We ran DFT (PBEsol) on Cs2CaCdP2 [P-4m2] (remark: doubtful) and found that its relative permittivity εr (electronic contribution, averaged over directions) is 7.454, its average κL at 300 K is 1.362 W/(m·K), its κL perpendicular to c at 300 K is 1.680 W/(m·K), its lattice thermal conductivity in the c direction at 300 K is 0.727 W/(m·K), its average κL at 300 K (isotopically pure) is 1.368 W/(m·K) and its mean long-wavelength refractive index is 2.730.

We ran PBEsol+DMFT on Ta₂Ti₂C₃ [C2/m, No. 12] and found that its maximum PM-phase persistent d-shell moment is 0.054 Bohr magnetons, its max. instantaneous d moment is 1.535 Bohr magnetons and its quasiparticle mass renormalization is 1.067.

We ran PET-OMAD-S (machine-learned potential) on InMg₂NaSe₂S₂ [Fmm2, No. 42] and found that its G_VRH is 11.47 GPa, its E_Hill is 31.51 GPa, its maximum phonon frequency at Γ (simulation cell) is 326.7 cm⁻¹, its energy of mixing ΔE_mix (reference states: NaMg₂InSe₄ and NaMg₂InS₄, both in space group I4̄2m) is 3.704 meV per atom, its Poisson's ratio (Hill) is 0.374 and its polycrystalline longitudinal sound velocity is 4.191 km/s.

We ran SevenNet-l3i5 (machine-learned potential) on Ag2CuGeS4 [I-4] and found that its atomic volume is 21.5 Å^3/atom.

When CaCs₂S₂O₈ [R3̄m, No. 166] is calculated with DFT (PBEsol), the G_VRH is 10.65 GPa, the E_Hill is 28.26 GPa, the C11 is 58.37 GPa, the C12 is 39.73 GPa and the C13 is 14.90 GPa.

When Ti2VPd3Ge3 [Amm2] is calculated with r²SCAN+SOC (remark: not the ground state; doubtful), the ΔHf is -0.57 eV atom⁻¹.

We ran hybrid DFT (HSE06) on Zn₂HgSe₃ [C2, No. 5] and found that its theoretical E_gap is 1.46 eV.

We ran PET-OMat-S (machine-learned potential) on CaSrSi [P4₂/mmc, No. 131] (remark: without LO-TO splitting) and found that its highest phonon wavenumber at q = 0 (without LO–TO splitting) is 225 cm⁻¹.

We ran DFT (PBEsol) on YInSe2 [R-3m] and found that its lowest q = 0 optical phonon frequency ν_opt (minus sign if imaginary) is 52.40 cm⁻¹.

When Ti₄C₂PSe [P6̄m2, No. 187] is calculated with WC, the theoretical E_gap is 0.00 eV.

When MnAu2 [I4/mmm] is calculated with MACE-MPA-0 (machine-learned potential), the atomic volume is 17.3 Å^3/atom.

We ran PET-MAD-S 1.6 (machine-learned potential) on AlSc₂N₃ [Immm, No. 71] (under 4 GPa) and found that its atomic volume is 10.2 Å^3/atom.